- BaCa4O5 (space group C2/m, monoclinic): DFT-r2SCAN (remark: doubtful) electron effective mass m* 0.56 m_e